HSE06 on r2SCAN+rVV10 geometries predicts that the 180° domain wall on (31-40) in wurtzite LiI (an IDB* with a kink every 3½ cells, whose step moves those kinks) (remark: not checked against measurements) has a domain-wall energy of 23.7 mJ/m² and an activation energy per unit area for moving the entire domain wall one step of 13.4 mJ/m².

r2SCAN+rVV10 gives the 180° polarization domain wall on the (010) plane of orthorhombic HfO2 (space group No. 29, Pca2_1) (with the tetragonal pattern reversed and the polar layers shifted by half a cell, strained across the polar axis by 0% along a and -3% along b) (remark: not checked against measurements; a lower form on the path isn't counted) a domain-wall energy of 368.4 mJ/m², a domain-wall migration barrier for a one-step shift of the whole wall, with O staying in its cation tetrahedron of 648.1 mJ/m² and an E_crit for rigid DW motion (0 K, O remaining in its cation tetrahedron) of 47 MV/cm.

HSE06 on r2SCAN+rVV10 geometries predicts that the 180° polarization domain wall on the (110) plane of orthorhombic Hf0.5Zr0.5O2 (space group No. 29, Pca2_1) (with the tetragonal pattern reversed and the polar layers in register, cations ordered in planes that alternate along a) (remark: not checked against measurements) has a domain-wall energy of 190.1 mJ/m² and a barrier for the whole domain wall to move one step, with oxygen crossing the cation plane of 59.9 mJ/m².

HSE06 on r2SCAN+rVV10 geometries gives w-ZnS with a 180° domain wall on (21-30) (an IDB* with a kink every 2½ cells, whose step moves those kinks) (remark: not checked against measurements) a domain-wall energy of 157.2 mJ/m² and an activation energy per unit area for moving the entire domain wall one step of 83.7 mJ/m².

LDA on r2SCAN+rVV10 geometries gives w-Al0.417Ga0.583N with a 180° domain wall on (21-30) (an IDB* with a kink every 2½ cells, whose step moves those kinks, one random arrangement of 216 sites) (remark: not checked against measurements) a domain-wall energy of 365 mJ/m².

r2SCAN+rVV10 gives w-Al0.630Sc0.370N with a 180° domain wall on (10-10) (the zigzag inversion boundary IDB*, one random arrangement of 216 sites) (remark: not checked against measurements) a domain-wall energy of 161 mJ/m² and an average barrier to domain-wall displacement by one step with the wall constrained to stay planar of 313 mJ/m².

PBEsol gives w-SiC with a 180° domain wall on (31-40) (an IDB* with a kink every 3½ cells, whose step moves those kinks) (remark: not checked against measurements) a domain-wall energy of 526.4 mJ/m², an activation energy per unit area for moving the entire domain wall one step of 263.5 mJ/m² and a change in polarization across the domain wall of 381.6 μC cm⁻².

HSE06 on r2SCAN+rVV10 geometries gives the 180° domain wall on (100) in polar orthorhombic (Pca21) ZrO2 (with the tetragonal pattern reversed and the polar layers in register, at +2% biaxial strain across the polar axis) (remark: not checked against measurements) a domain-wall energy of 403.6 mJ/m² and a barrier for the whole domain wall to move one step, with oxygen crossing the cation plane of 17.6 mJ/m².

PBEsol on r2SCAN+rVV10 geometries predicts that w-Al0.574Mg0.213Hf0.213N with a 180° domain wall on (10-10) (the zigzag inversion boundary IDB*, one random arrangement of 216 sites) (remark: not checked against measurements) has a domain-wall energy of 174 mJ/m² and an average barrier to domain-wall displacement by one step with the wall constrained to stay planar of 220 mJ/m².

PBEsol on r2SCAN+rVV10 geometries gives the 180° DW parallel to (11-20) in R3c LiNb0.136Ta0.864O3 (the Y wall, one random arrangement of 220 sites) (remark: not checked against measurements) a domain-wall energy of 74 mJ/m² and an average barrier to domain-wall displacement by one step with the wall constrained to stay planar of 23 mJ/m².

PBEsol gives w-MgTe with a 180° domain wall on (31-40) (an IDB* with a kink every 3½ cells, whose step moves those kinks) (remark: not checked against measurements) a domain-wall energy of 72 mJ/m², an activation energy per unit area for moving the entire domain wall one step of 37.7 mJ/m² and a change in polarization across the domain wall of 87.2 μC cm⁻².

HSE06 on r2SCAN+rVV10 geometries predicts that w-Al0.500Mg0.250Si0.250N with a 180° domain wall on (10-10) (the zigzag inversion boundary IDB*, one random arrangement of 216 sites) (remark: not checked against measurements) has a domain-wall energy of 217 mJ/m² and an average barrier to domain-wall displacement by one step with the wall constrained to stay planar of 505 mJ/m².

LDA on r2SCAN+rVV10 geometries predicts that the 180° polarization domain wall on the (010) plane of orthorhombic Hf0.875Ce0.125O2 (space group No. 29, Pca2_1) (with the tetragonal pattern reversed and the polar layers in register, which is locally Pbca, one random arrangement of 168 sites) (remark: not checked against measurements) has a domain-wall energy of -42 mJ/m² and a mean barrier for the wall to move one step, held flat (with oxygen crossing the cation plane) of 297 mJ/m².

r2SCAN gives the head-to-tail 90° domain wall on (101) in tetragonal PbTiO3 (remark: not checked against measurements) a domain-wall energy of 110.2 mJ/m², an activation energy per unit area for moving the entire domain wall one step of 52.1 mJ/m² and a change in polarization across the domain wall of 177.0 μC cm⁻².

HSE06 on r2SCAN+rVV10 geometries predicts that the 180° domain wall on the (100) plane in tetragonal Pb0.500Sr0.500TiO3 (one random arrangement of 180 sites) (remark: not checked against measurements) has a domain-wall energy of 56 mJ/m².

r2SCAN on r2SCAN+rVV10 geometries gives the 180° domain wall on the (100) plane in tetragonal Pb0.833Sr0.167TiO3 (one random arrangement of 180 sites) (remark: not checked against measurements) a domain-wall energy of 136 mJ/m² and an average barrier to domain-wall displacement by one step with the wall constrained to stay planar of 64 mJ/m².

PBEsol gives w-GaP with a 180° domain wall on (31-40) (an IDB* with a kink every 3½ cells, whose step moves those kinks) (remark: not checked against measurements) a domain-wall energy of 265.9 mJ/m², an activation energy per unit area for moving the entire domain wall one step of 137.1 mJ/m² and a change in polarization across the domain wall of 189.0 μC cm⁻².

PBEsol gives w-CdSe with a 180° domain wall on (10-10) (the zigzag inversion boundary IDB*, at +3% biaxial strain across the polar axis) (remark: not checked against measurements) a domain-wall energy of 69.7 mJ/m², an activation energy per unit area for moving the entire domain wall one step of 138.0 mJ/m² and a change in polarization across the domain wall of 90.6 μC cm⁻².

PBEsol on r2SCAN+rVV10 geometries predicts that w-Al0.417In0.583N with a 180° domain wall on (10-10) (the zigzag inversion boundary IDB*, one random arrangement of 216 sites) (remark: not checked against measurements) has a domain-wall energy of 240 mJ/m².

r2SCAN on r2SCAN+rVV10 geometries predicts that w-Al0.958Sc0.042N with a 180° domain wall on (11-20) (the armchair inversion boundary, one random arrangement of 240 sites) (remark: not checked against measurements) has a domain-wall energy of 269 mJ/m² and an average barrier to domain-wall displacement by one step with the wall constrained to stay planar of 294 mJ/m².

r2SCAN gives w-MgSe with a 180° domain wall on (10-10) (the zigzag inversion boundary IDB*) (remark: not checked against measurements) a domain-wall energy of 74.8 mJ/m², an activation energy per unit area for moving the entire domain wall one step of 177.9 mJ/m² and a change in polarization across the domain wall of 100.4 μC cm⁻².

r2SCAN on r2SCAN+rVV10 geometries gives the 180° domain wall on (11-20) in wurtzite Al0.833B0.167N (the armchair inversion boundary, one random arrangement of 240 sites) (remark: not checked against measurements) a domain-wall energy of 315 mJ/m² and an average barrier to domain-wall displacement by one step with the wall constrained to stay planar of 289 mJ/m².

LDA on r2SCAN+rVV10 geometries predicts that w-Al0.500Ga0.500N with a 180° domain wall on (11-20) (the armchair inversion boundary, one random arrangement of 240 sites) (remark: not checked against measurements) has a domain-wall energy of 357 mJ/m² and an average barrier to domain-wall displacement by one step with the wall constrained to stay planar of 321 mJ/m².

r2SCAN+rVV10 predicts that w-MgS with a 180° domain wall on (21-30) (an IDB* with a kink every 2½ cells, whose step moves those kinks, at -3% biaxial strain across the polar axis) (remark: not checked against measurements) has a domain-wall energy of 133.1 mJ/m², an activation energy per unit area for moving the entire domain wall one step of 96.0 mJ/m², a zero-barrier field for rigid domain-wall motion at 0 K of 25 MV/cm and a change in polarization across the domain wall of 123.0 μC cm⁻².

HSE06 on r2SCAN+rVV10 geometries predicts that the 90° head-to-tail DW on (101) in o-Hf0.75Zr0.25O2 (Pca2_1) (a twin that exchanges a and c, by the operation (c,-b,a), cations ordered with one Zr in each 12-atom cell) (remark: not checked against measurements) has a domain-wall energy of 593.2 mJ/m² and a domain-wall migration barrier for a one-step shift of the whole wall, with O staying in its cation tetrahedron of 58.7 mJ/m².

PBEsol predicts that the 180° domain wall on (11-20) in R3c LiTaO3 (the Y wall, at -3% biaxial strain across the polar axis) (remark: not checked against measurements) has a domain-wall energy of 84.6 mJ/m², an activation energy per unit area for moving the entire domain wall one step of 45.0 mJ/m² and a change in polarization across the domain wall of 134.0 μC cm⁻².

r2SCAN gives w-CuBr with a 180° domain wall on (21-30) (an IDB* with a kink every 2½ cells, whose step moves those kinks, at +3% biaxial strain across the polar axis) (remark: not checked against measurements) a domain-wall energy of 21.3 mJ/m², an activation energy per unit area for moving the entire domain wall one step of 26.2 mJ/m² and a change in polarization across the domain wall of 52.9 μC cm⁻².

r2SCAN+rVV10 gives w-ZnSe with a 180° domain wall on (10-10) (the zigzag inversion boundary IDB*, at +3% biaxial strain across the polar axis) (remark: not checked against measurements) a domain-wall energy of 114 mJ/m², an activation energy per unit area for moving the entire domain wall one step of 198.8 mJ/m², a zero-barrier field for rigid domain-wall motion at 0 K of 23 MV/cm and a change in polarization across the domain wall of 109.5 μC cm⁻².

LDA on r2SCAN+rVV10 geometries predicts that w-Al0.500Mg0.250Zr0.250N with a 180° domain wall on (10-10) (the zigzag inversion boundary IDB*, one random arrangement of 216 sites) (remark: not checked against measurements) has a domain-wall energy of 141 mJ/m² and an average barrier to domain-wall displacement by one step with the wall constrained to stay planar of 213 mJ/m².

r2SCAN+rVV10 predicts that w-GaN with a 180° domain wall on (31-40) (an IDB* with a kink every 3½ cells, whose step moves those kinks) (remark: not checked against measurements) has a domain-wall energy of 381.1 mJ/m², an activation energy per unit area for moving the entire domain wall one step of 153.8 mJ/m², a zero-barrier field for rigid domain-wall motion at 0 K of 27 MV/cm and a change in polarization across the domain wall of 268.4 μC cm⁻².

HSE06 on r2SCAN+rVV10 geometries predicts that w-Al0.870B0.130N with a 180° domain wall on (21-30) (an IDB* with a kink every 2½ cells, whose step moves those kinks, one random arrangement of 216 sites) (remark: not checked against measurements) has a domain-wall energy of 263 mJ/m².

r2SCAN+rVV10 predicts that the 180° domain wall on the (110) plane in tetragonal BaTiO3 (at -1% biaxial strain across the polar axis) (remark: not checked against measurements) has a domain-wall energy of 17.1 mJ/m², an activation energy per unit area for moving the entire domain wall one step of 39.9 mJ/m², a zero-barrier field for rigid domain-wall motion at 0 K of 4.0 MV/cm, a change in polarization across the domain wall of 80.4 μC cm⁻², an excess thickness due to the domain wall of 0 pm and a largest Bloch-like polar displacement in the wall of 0.000 Å.